{"formula": "ordered GeSe0.75S0.25", "sg": "No. 2", "case": "Bi at the Se position, ordered-alloy cell, site 2i, Ge coordination number 3, mean interatomic distance to these Ge atoms 2.57 Å", "xc": "r2SCAN+rVV10", "nearest-neighbor Bi-Ge distance (charge state -1) [angstrom]": 2.76, "off-center distance of the Bi dopant, charge state -1 [angstrom]": 0.18}
{"formula": "amorphous In-Ga-O with In:Ga = 2:1", "case": "O atom (bonded to 2 In and 1 Ga; 3.64 Å from the defect) at interstitial H (charge +1; as a hydroxyl; nearest metals Ga at 2.3 Å, In at 2.4 Å, Ga at 2.6 Å, In at 3.0 Å and In at 3.4 Å)", "xc": "DFT-r2SCAN", "remark": "not checked against measurements; a learned potential made the glass; without the cell's charged background, about 0.2 eV higher per unit of positive charge; with the core hole its sign may differ", "initial-state O 1s core-level shift (CLS) from the mean O binding energy in the defect-free film [eV]": -0.29, "initial-state O 1s core-level shift (CLS) from the same atom's binding energy in the pristine structure [eV]": 0.09}
{"formula": "SnF4(001)", "case": "reaction Sn(PEt3)* + 4 F* → Sn vacancy + SnF4(PEt3)(g) at a top Sn atom (originally bonded to 6 F), 1.65 nm² cell", "xc": "HSE06-D3(BJ)//r2SCAN+rVV10", "remark": "not checked against measurements; a state may be metastable", "energy change on desorption of the etch product [eV]": 5.02}
{"formula": "the reaction SiH2Cl2* → SiHCl2* + H* on Si-terminated IrSi(011) (axes b < a < c) precovered with 5.1 F per nm²", "case": "1.57 nm² cell", "xc": "RPBE//rev-vdW-DF2", "remark": "it may split as it lands; the reactant is unbound in this method, so this means little", "forward barrier E_a,fwd, referenced to the adsorbed reactant [eV]": 0.24}
{"formula": "N on Si's site near the interface of Si3N4 on Si(001)", "case": "4.3 Å into the Si from interface 1", "xc": "DFT-HSE06", "remark": "one site in one model; shallow levels aren't counted", "equilibrium trap charge state with E_F at E_v of Si [e]": 1, "stable defect charge at the n-type limit of the Si gap (E_F = E_CBM) [e]": -1}
{"formula": "non-crystalline In–Ga–Zn oxide with [In]:[Ga]:[Zn] = 1:3:2", "case": "H atom (of a hydroxyl; nearest O at 1.003 and 1.63 Å; its O has Ga at 1.95 Å (which has 4 O), Zn at 2.00 Å (5 O), Zn at 2.22 Å (4 O)) at interstitial H (charge +1; as a hydroxyl; nearest metals Ga at 2.3 Å, Zn at 2.4 Å, Zn at 2.5 Å, Zn at 2.7 Å and Ga at 2.9 Å)", "xc": "DFT-r2SCAN", "remark": "such values missed their lab check, which had only other elements; a learned potential made the glass; includes a lasting rearrangement of the glass", "²H C_Q [MHz]": 0.188, "η_Q": 0.05}
{"formula": "reaction SiH3CH3* → CH3* + SiH3* on Si-terminated MnP-type RhSi(011) (axes b < a < c) precovered with 4.4 CH2CHCH2 per nm²", "case": "surface cell area 1.58 nm²", "xc": "harmonic transition-state theory on r2SCAN+rVV10//rev-vdW-DF2", "remark": "the same calculation in rev-vdW-DF2 missed its lab check on clean surfaces' barriers; the barrier may be too high, as the path starts above the reactants' lowest state; the layer rearranges into a higher form than its reference, and a lower one may exist", "log10 of the forward rate constant in s⁻¹ at 200 °C": -33.2, "log10 of the forward rate constant in s⁻¹ at 300 °C": -25.5, "log10 of the forward rate constant in s⁻¹ at 400 °C": -20.1, "log10 of the reactive uptake coefficient at 300 °C, excluding site blocking by the layer": -38.1}
{"formula": "wurtzite-phase Zn0.67Mg0.33O(0001) layer between two molybdenum (110) contacts held at the same potential", "case": "8 ML (cation planes), zigzag-chain ordering of the minority cation, bcc Mo coherently strained to the film, one domain", "xc": "r2SCAN+rVV10", "remark": "not checked against measurements", "lowest eigenvalue of the in-plane strain tensor of the electrode matched to the film (tension positive) [%]": -5.3, "upper principal value of the electrode's lattice-mismatch strain when fitted to the film (positive if stretched) [%]": 3.1}
{"formula": "IGZO (InGaZnO4)", "sg": "No. 10", "case": "W at the Ga position, Ga and Zn ordered in rows, charge +2, spin 1/2, about Cs symmetry, nucleus: Zn with 4 O at 1.92 to 2.06 Å, 3.3 Å from the atom with the most spin, mean of 2 alike", "xc": "PBEsol on HSE06 geometries", "remark": "sensitive to the k-mesh; the isotropic part lacks core polarization", "isotropic hyperfine coupling constant of ⁶⁷Zn [MHz]": 0.14, "⁶⁷Zn anisotropic hyperfine constant b (A∥ = a + 2b) [MHz]": 0.08}
{"formula": "bare (110)-oriented NiAl surface", "case": "ordered monolayer of the carboxylic acid C7H5F9O2 (R-COOH → RCOO* + ½ H2, R = 1H,1H,2H,2H-perfluorohexyl)", "xc": "r2SCAN+rVV10 on rev-vdW-DF2 geometries", "remark": "this kind of calculation missed its lab check", "most stable coverage by energy per molecule (among 2.47, 2.89 and 3.46) [molecules/nm²]": 2.89}
{"formula": "amorphous In-Zn oxide (In:Zn = 5:1)", "case": "O atom (bonded to 4 In; 3.32 Å from the defect) at interstitial H (charge -1; as H on metal; nearest metals In at 1.8 Å, In at 2.1 Å, In at 2.8 Å, In at 3.1 Å and In at 3.2 Å)", "xc": "HSE06 on r2SCAN geometries", "remark": "such values missed their lab check; a learned potential made the glass; usually not the lowest form at this charge", "C_Q(¹⁷O) [MHz]": 2.33}
{"formula": "rutile tin dioxide", "sg": "No. 136", "case": "Mn at the Sn position, neutral charge state, spin magnetic moment 3 μ_B", "xc": "DFT-r2SCAN", "off-center displacement of Mn [angstrom]": 0.00}
{"formula": "dissociation of adsorbed N2H4 into adsorbed NH2NH and H on Rh(211) at an EtCp precoverage of 1.7 nm⁻²", "case": "surface cell area 1.78 nm²", "xc": "harmonic transition-state theory on r2SCAN+rVV10//rev-vdW-DF2", "remark": "the same calculation in rev-vdW-DF2 missed its lab check on clean surfaces' barriers; any barrier to entering the layer is left out; the slab's lower magnetic state isn't used", "log10 of the reactive uptake coefficient at 300 °C, excluding site blocking by the layer": 0.0}
{"formula": "amorphous In-Zn oxide (In:Zn = 1:5)", "case": "Zn atom (neighbours O at 1.86, 1.87 and 1.97 Å; nearest metal Zn at 2.91 Å; 2.49 Å from the defect) at an O vacancy (charge +2; the missing O was bonded to 4 Zn; nearest metals Zn at 1.9 Å, Zn at 2.2 Å, Zn at 2.5 Å, Zn at 2.5 Å and Zn at 3.3 Å)", "xc": "HSE06 ΔSCF on r2SCAN geometries", "remark": "not checked against measurements; a learned potential made the glass; without the cell's charged background, about 0.2 eV higher per unit of positive charge", "ΔBE(Zn 2p) relative to the Zn mean in the defect-free film [eV]": 1.21}
{"formula": "first transition state in the aqueous cleavage of the Ga-N bond of GaCl2(H2O)-NHGa(OH)2(H2O) (a cluster model of GaN) by H2O2 (keeping its O-O bond)", "case": "3 further explicit waters, etchant at 1 mol/L, a path on which the metal first binds the new group; at this point: Ga-O forms and H transfer", "xc": "ωB97M-V/SMD//B3LYP-D4", "WBI of the Ga–N bond to the leaving group": 0.51, "IAO partial charge of the central Ga [e]": 1.02, "IAO charge on the leaving N [e]": -0.94, "Ga-O Wiberg bond order (forming bond)": 0.28}
{"formula": "reaction Al(CH3CH(CH2)CH3)3Cl* → Al(CH3CH(CH2)CH3)2Cl* + CH3CH(CH2)CH3* on Al/Cu-terminated η2-CuAl(001) (axes b < c < a)", "xc": "r2SCAN+rVV10//rev-vdW-DF2", "remark": "this method puts whole depositions too far uphill", "surface reaction energy ΔE, each adsorbate in its own cell [eV]": -0.77}
{"formula": "Ga:CdS in the wurtzite (P6₃mc) phase at [Ga] = 1.2×10²¹ cm⁻³ (6.25% of the Cd sites)", "case": "periodic dopant array, charge state q = 0, cell fixed to the undoped r2SCAN+rVV10 lattice, no SOC", "xc": "DFT-r2SCAN", "remark": "the same calculation in HSE06 missed its lab check; the mass is rough, as the band is strongly mixed", "optical m* for n-type carriers [m_e]": 0.503, "unscreened plasma frequency [eV]": 1.85}
{"formula": "the product complex of the gas-phase protolysis RhF6 + (CH3)2NNH2 → Rh(CH3N(CH3)NH)F5 + HF", "case": "quartet", "xc": "ωB97X-D3(BJ)", "entropy difference ΔS vs. free reactants (298 K, 1 bar) [J/(mol K)]": -127.7, "F–H distance for the extra bond between the two reactants [angstrom]": 1.52, "MBO of the extra F–H bond between the two reactants": 0.13, "q_Hirshfeld (first reactant fragment) [e]": -0.57, "net spin population on the first reactant fragment": 2.24}
{"formula": "hydroxylated (-111) surface of monoclinic ZrO2 with 4.5 bridging OH groups per nm²", "case": "band of the bend of OH bonded to Hf and two Zr (the higher in wavenumber of 2 such; one mode per cell) at the reacting site after the step O-H* + O-HfCl3* → (O)2HfCl2* + HCl (earlier: HfCl4 binds at O-H and loses Cl as HCl), cell area 1.3 nm²", "xc": "rev-vdW-DF2", "remark": "not checked against measurements; the product may have lower forms", "integrated IR absorption intensity per cell, polarised along the surface normal [km/mol]": 46}
{"formula": "Ni2Al3", "sg": "No. 164", "case": "D5₁₃ structure, (0001)[-12-10] shear, all other stress components relaxed", "xc": "DFT-r2SCAN", "remark": "this method missed its lab check; the indices depend on the axes' setting, which may be turned 180° about c from the usual one", "theoretical shear strength at the first true-stress peak [GPa]": 15.6, "τ_ideal/G": 0.151}
{"formula": "amorphous Ga-Zn-O with Ga:Zn = 1:1", "case": "Zn atom (bonded to 4 O at 1.90 to 2.06 Å) (the higher in coupling of 2 such), pristine, quenched model 3", "xc": "HSE06 on r2SCAN geometries", "remark": "such values missed their lab check; a learned potential made the glass", "⁶⁷Zn quadrupolar coupling constant C_Q [MHz]": 25.2}
{"formula": "prereaction complex for gas-phase formation of PtH(CH3)2(OH)(CO) from Pt(CH3)2(CO) and H2O by oxidative addition (OA)", "case": "multiplicity: singlet", "xc": "ωB97X-D3(BJ)", "entropy difference ΔS vs. free reactants (298 K, 1 bar) [J/(mol K)]": -132.3, "q_Hirshfeld (first reactant fragment) [e]": -0.17}
{"formula": "Mo(acac)3 adsorbed on Mo(110) precovered with 1.1 acac per nm²", "case": "1.75 nm² cell, acac: acetylacetonate", "xc": "rev-vdW-DF2", "remark": "the layer rearranges into a higher form than its reference, and a lower one may exist; the search may have missed a lower arrangement of the layer", "d_max(C-O) within the adsorbate [angstrom]": 1.42}
{"formula": "TaC", "sg": "Fm-3m", "case": "Na on Ta's site, rich limits set by the pure elements or spontaneous vacancies, ignoring other compounds", "xc": "PBEsol on r2SCAN geometries", "remark": "not checked against measurements", "defect formation energy of dissolved Na, Ta-rich chemical potentials, bulk Na reference [eV]": 2.53, "defect formation energy of dissolved Na, C-rich chemical potentials, bulk Na reference [eV]": 2.10}